Calculated properties

At the PBE+D3(BJ) level, a sheet of ZrTiBr2 shows a density of states within about 0.2 eV of the Fermi energy of 0.599 states/eV per atom.

According to r²SCAN+rVV10, an isolated sheet of CoO2 (double layer, interlayer rotation 180°, O–O eclipsed across the interface) has a density of states within about 0.2 eV of the Fermi energy of 0.649 states/eV per atom, a spin polarization P close to the Fermi level of -99.53 % and a largest on-site spin moment of 0.721 μ_B.

According to DFT-LDA, an isolated sheet of HfSTe (double layer, interlayer rotation 180°, Te–Te eclipsed across the interface) has a density of states within about 0.2 eV of the Fermi energy of 0.267 states/eV per atom and a bilayer binding energy of 0.197 J/m².

According to DFT (PBEsol), an isolated sheet of VS2 (untwisted bilayer, S over a subsurface S site of the other layer) has a density of states within about 0.2 eV of the Fermi energy of 0.686 states/eV per atom.

At the DFT-LDA level, an isolated sheet of InYCl2 shows a density of states within about 0.2 eV of the Fermi energy of 0.965 states/eV per atom.

At the LDA (VWN) level, a sheet of TaS2 (two layers, parallel, S over S) shows a density of states within about 0.2 eV of the Fermi energy of 0.500 states/eV per atom.

According to rev-vdW-DF2, an isolated sheet of IrO2 (untwisted bilayer, O over a subsurface O site of the other layer) has a density of states within about 0.2 eV of the Fermi energy of 0.876 states/eV per atom and a bilayer binding energy of 0.340 J/m².

According to DFT-LDA, an isolated sheet of NbS2 (untwisted bilayer, S over a subsurface S site of the other layer) has a density of states within about 0.2 eV of the Fermi energy of 0.641 states/eV per atom.

According to DFT-LDA, an isolated sheet of TiSe2 (double layer, interlayer rotation 180°, Se–Se eclipsed across the interface) has a density of states within about 0.2 eV of the Fermi energy of 0.288 states/eV per atom and a bilayer binding energy of 0.146 J/m².

At the rSCAN level, an isolated sheet of CrPI (180°-twisted bilayer with P in the hollow position) shows a density of states within about 0.2 eV of the Fermi energy of 0.489 states/eV per atom, a spin polarization P close to the Fermi level of 99.91 % and a largest on-site spin moment of 2.603 μ_B.

According to r2SCAN meta-GGA, an isolated sheet of GaSb (bilayer, 180° twist, Sb on top of Ga) has a density of states within about 0.2 eV of the Fermi energy of 0.386 states/eV per atom.

At the PBE+rVV10L level, an isolated sheet of HfSeTe (double layer, interlayer rotation 180°, Te–Te eclipsed across the interface) shows a density of states within about 0.2 eV of the Fermi energy of 0.228 states/eV per atom.